When the (10-2) surface of realgar (As4S4) (P21/c) is calculated with r2SCAN+rVV10, the surface formation energy is 0.19 J/m^2. When a (111)-oriented Li₂Hf₆Os₅Cu₂Sb₆ surface (C2) is calculated with r2SCAN (remark: may be polar), the surface formation energy is 1.59 J/m^2. We ran r2SCAN+rVV10 on the (001) surface of BiIn2O3F3 (P21/c) and found that its surface formation energy is 0.84 J/m^2. We ran r2SCAN on a (112)-oriented LaLu₃Pa₄O₁₆ surface (P-4m2) and found that its surface formation energy is 0.88 J/m^2. We ran r2SCAN on a (010)-oriented AgTiTaO₅ surface (P-1) and found that its surface formation energy is 0.72 J/m^2. When a (110)-oriented Sr₃BSbN₂ surface (Pm-3m) is calculated with r2SCAN+rVV10, the surface formation energy is 1.03 J/m^2. We ran r2SCAN on the (100) surface of Cd2Zn4(NH2)3F9 (Pmn21) and found that its surface formation energy is 0.36 J/m^2. We ran r2SCAN+rVV10 on a (011)-oriented Hg₂Zn₂Se₃S surface (Pc) and found that its surface formation energy is 0.38 J/m^2.